According to r2SCAN, IrMnNi₂O₆ (space group R3) has a crystallographic density D_x of 7.83 g/cm^3, an energy above the convex hull of competing phases of 76 meV/atom, a cohesive energy of the solid of 4.99 eV per atom and a N(E_F) of 0.30 per eV per atom. According to r2SCAN+U, TiAgCsF₇ (space group Cmcm) has a crystallographic density D_x of 4.05 g/cm^3 and an energy above the convex hull of competing phases of 57 meV/atom. At the r2SCAN+rVV10 level, SmZn5 (space group F-43m) shows a crystallographic density D_x of 7.72 g/cm^3, an energy above the convex hull of competing phases of 222 meV/atom and a N(E_F) of 0.30 per eV per atom. At the HSE06 level, Li4Cr3MoO8 (space group C2) shows a crystallographic density D_x of 4.73 g/cm^3 and an energy above the convex hull of competing phases of 28 meV/atom. At the r2SCAN level, CaFeN2 (space group Pna21) shows a crystallographic density D_x of 3.84 g/cm^3, a cohesive energy of the solid of 4.63 eV per atom and a N(E_F) of 0.38 per eV per atom. According to PBE, NaEuAu2 (space group Cmcm) has a crystallographic density D_x of 9.32 g/cm^3, an energy above the convex hull of competing phases of 51 meV/atom, a cohesive energy of the solid of 2.83 eV per atom and a N(E_F) of 0.61 per eV per atom. According to r2SCAN+rVV10, VSrF₆ (space group R3̄) has a crystallographic density D_x of 4.30 g/cm^3, an energy above the convex hull of competing phases of -56 meV/atom and a cohesive energy of the solid of 5.16 eV per atom. At the r2SCAN+rVV10 level, BaZn2P2 (space group I4/mmm) shows a crystallographic density D_x of 5.23 g/cm^3, an energy above the convex hull of competing phases of 26 meV/atom and a cohesive energy of the solid of 3.36 eV per atom. At the r2SCAN level, RhCa₂H₅ (space group P4/nmm) shows a crystallographic density D_x of 3.35 g/cm^3, an energy above the convex hull of competing phases of -12 meV/atom and a cohesive energy of the solid of 3.34 eV per atom. When RhCa2H5 (fluorite-type metal lattice, Fm-3m) is measured, the density is 3.4 g/cm³. According to r2SCAN, ScMg₃N₃ (space group P6₃/mmc) has a crystallographic density D_x of 3.14 g/cm^3, an energy above the convex hull of competing phases of 94 meV/atom and a cohesive energy of the solid of 4.55 eV per atom. At the PBEsol level, CsTlTa2O6 (space group P4mm) shows a crystallographic density D_x of 7.90 g/cm^3. At the r2SCAN+rVV10 level, B2SeS2 (space group Cm) shows a crystallographic density D_x of 2.19 g/cm^3, an energy above the convex hull of competing phases of 27 meV/atom and a cohesive energy of the solid of 4.66 eV per atom. According to r2SCAN+rVV10, TcCr₂Li₄O₇ (space group P1) has a crystallographic density D_x of 4.70 g/cm^3 and a cohesive energy of the solid of 5.09 eV per atom. According to r2SCAN+rVV10, TlBiO2 (space group R-3m) has a crystallographic density D_x of 10.31 g/cm^3, an energy above the convex hull of competing phases of 154 meV/atom and a cohesive energy of the solid of 3.61 eV per atom. According to r2SCAN, GdVB4 (space group Cmmm) has a crystallographic density D_x of 6.85 g/cm^3, a cohesive energy of the solid of 6.29 eV per atom and a N(E_F) of 0.22 per eV per atom. At the r2SCAN level, Pt₃Rh₄Ru₂B (space group C2/m) shows a crystallographic density D_x of 14.79 g/cm^3, a cohesive energy of the solid of 5.79 eV per atom and a N(E_F) of 1.36 per eV per atom. According to r2SCAN, TaTlS₃ (space group Pnma) has a crystallographic density D_x of 6.73 g/cm^3, an energy above the convex hull of competing phases of -26 meV/atom and a cohesive energy of the solid of 4.74 eV per atom. According to r2SCAN, Ti2ZnB2 (space group Cmmm) has a crystallographic density D_x of 5.46 g/cm^3, a cohesive energy of the solid of 5.42 eV per atom and a N(E_F) of 0.28 per eV per atom. According to r2SCAN, Ni₁₇Lu₂ (space group R3̄m) has a crystallographic density D_x of 9.79 g/cm^3, an energy above the convex hull of competing phases of 16 meV/atom, a cohesive energy of the solid of 4.79 eV per atom and a N(E_F) of 1.07 per eV per atom. Measurements on Ni17Lu2 (P63/mmc) find a density of 9.591 g/cm³ (from lattice constants). At the r2SCAN level, ScLu₃O₆ (space group R3) shows a crystallographic density D_x of 8.45 g/cm^3, an energy above the convex hull of competing phases of 48 meV/atom and a cohesive energy of the solid of 7.22 eV per atom. According to r2SCAN, RhAc (space group Fm3̄m) has a crystallographic density D_x of 10.14 g/cm^3, an energy above the convex hull of competing phases of 133 meV/atom, a cohesive energy of the solid of 5.10 eV per atom and a N(E_F) of 0.09 per eV per atom. According to r2SCAN, chalcopyrite beryllium silicon nitride (space group I4̄2d) has a crystallographic density D_x of 3.25 g/cm^3, an energy above the convex hull of competing phases of -141 meV/atom and a cohesive energy of the solid of 5.91 eV per atom. When BeSiN2 (wurtzite, P63mc) is measured, the density is 3.24 g/cm³ (calculated from lattice parameters, X-ray). At the PBE level, Cr₃KO₈ (space group C2/m) shows a crystallographic density D_x of 2.84 g/cm^3, an energy above the convex hull of competing phases of -46 meV/atom and a cohesive energy of the solid of 5.12 eV per atom. According to r2SCAN, V₃O₇ (trivanadium heptaoxide) (space group Cm) has a crystallographic density D_x of 3.99 g/cm^3 and a cohesive energy of the solid of 5.87 eV per atom. Experimentally, V3O7 (C2/c) has a density of 3.58 g/cm³.